Calculated properties

compound & space group & case & functional & remark & result \\
\hline
pristine (10-10) facet of β-phase Si3N4 & - & Hf atom (bonded to 4 N, and to N of the surface) of intact adsorbed Hf(NMe2)4, coverage 0.76 per nm² & r2SCAN+rVV10 & at best metastable, as a reacted form is lower; a bond of the surface opens & shortest Hf–N bond 1.96 Å; length of the longest hafnium–nitrogen bond 2.25 Å; Hf(adsorbate)-N(surface) bond distance 2.57 Å; vertical offset Δz from the highest non-H atom of the pre-adsorption surface 2.8 Å \\
a free-standing (011) film of 8 cation layers cut from polar orthorhombic (Pca21) Hf0.5Zr0.5O2 & - & polar axis c, Hf and Zr in alternate planes, with 3 × (O replaced by NH) on each face per 37 Å² cell & one-shot HSE06 on r2SCAN+rVV10 orbitals and geometries & not checked against measurements; includes the effect of the field from its faces' net charge; the bare film is only metastable; it may have no barrier to the lower form; only metastable & reaction energy ΔE per replacement of O with NH on the pristine film, consuming NH3 and releasing H2O (negative if favourable) 0.939 eV \\
amorphous multicomponent oxide with In, Ga and Zn cations in a mole ratio of 10:1:1 & - & In atom (bonded to 6 O at 2.13 to 2.23 Å), defect-free, quenched sample 6 & LAK on r2SCAN geometries & such values missed their lab check, which had only other elements; a learned potential made the glass; the sign means little, as η is near 1 & QCC C_Q for In-115 89 MHz \\
SiO2 layer on the (110) surface of silicon & - & O atom (bonded to 2 Si at 1.64 Å with an angle of 124°; 2.7 Å from the defect's centre; 3.6 Å into the amorphous SiO2 from the interface) at a Si dangling bond (backed by three O) with added OH (charge 0; 4.5 Å into the amorphous SiO2 from the interface) in a stack & HSE06 ΔSCF & atoms' shifts narrowly missed their lab check; one small model of the interface & O 1s core-level shift relative to the same atom in the defect-free structure 0.36 eV \\
C vacancy (V_C) near the SiO2/4H-SiC(1-100) interface & - & 0.2 Å into the 4H-SiC from interface 1, at a site bonded to 1 O + 3 Si, Fermi level at the VBM of 4H-SiC, against graphite & HISS & one site in one model; the defect moves or rebonds away from this site; its rebonding leaves an atom further out short of a bond; not converged with the cell's size; not checked against measurements & formation energy of the defect with charge q = -2 6.45 eV \\
initially clean Pd(111) after adsorption of 3.8 O atoms per nm² & - & removal of one surface atom as Pd(g), 0.79 nm² cell & rev-vdW-DF2//r2SCAN+rVV10 & not checked against measurements; an upper bound; its electronic state is in doubt; r2SCAN+rVV10's magnetism here may be an artefact & lowest-energy removal cost among the sites examined, any ligands taken off the surface 5.16 eV \\
bare wurtzite ZnO(10-10) & - & reaction SiCl4 → SiCl3* + Cl* (dissociative adsorption), 1.34 nm² cell & r2SCAN+rVV10 & - & calculated HOMO–LUMO gap of the thin slab before reaction (including surface states) 1.23 eV; calculated thin-slab E_g including surface states in the adsorbed-product state 1.26 eV \\
gaseous AlOCl2 & - & name: dichlorooxoaluminium & G0W0@ωB97X-D3(BJ)//ωB97X-D3(BJ) & not checked against measurements & binding energy of occupied level 7, counted from the highest, with levels of like energy grouped 13.8 eV; binding energy of occupied level 8, counted from the highest, with levels of like energy grouped 14.0 eV; binding energy of occupied level 9, counted from the highest, with levels of like energy grouped 14.2 eV; binding energy of occupied level 10, counted from the highest, with levels of like energy grouped 14.5 eV; binding energy of occupied level 11, counted from the highest, with levels of like energy grouped 15.5 eV; binding energy of occupied level 12, counted from the highest, with levels of like energy grouped 15.9 eV \\
an α-In2Se3-type monolayer of In2SeTe2 (Te-In-Se-In-Te from the bottom) & - & in a form with sixfold metals and the middle anion off-centre, on the polar form's lattice & DFT-PBEsol & not checked against measurements; the gap closes away from the polar form, so it's sensitive to the k-mesh & energy measured from that of the polar configuration 113.42 meV per 5-atom cell \\
Mn on the Ni site at the (101) twin boundary in MnP-type NiSi & - & 1.98 solute atoms per nm² & DFT (LDA) & a lower structure may exist; the solute's site lies off the boundary plane & magnetic moment of the Mn impurity 2.56 μB \\
germanium (space group Fd-3m) with a substitutional cadmium concentration of 1.4×10²¹ atoms/cm³ (3.12 at.%) & - & periodic array of neutral dopants, at the undoped r2SCAN lattice, no spin-orbit coupling, conduction band edge taken at L & DFT-r2SCAN & not checked against measurements & dopant-induced VB edge shift (host-core reference) 0.424 eV; Bloch spectral weight of the VB edge 79 %; proportion of the VBM wavefunction residing on Cd 7.7 %; CBM shift upon doping, with host-core alignment 0.147 eV; spectral weight P_Km(k) of the conduction band edge state 86 %; Cd character of the CBM 0.9 % \\
cubic GaAs (gallium monoarsenide) & F-43m, no. 216 & substitutional Te on the As site at the Ga core of the Lomer edge dislocation, Burgers vector 1/2⟨110⟩, line along ⟨110⟩, glide plane (001), core structure: 5/7 ring, one defect per 16.0 Å of line & DFT-r2SCAN & this method missed its lab check in Si; the clean dislocation would itself be charged; includes the potential of a charged line, which depends on the cell; the crystal between the cell's cores is strongly sheared & defect–dislocation binding energy for q = +1, positive for attraction 0.82 eV \\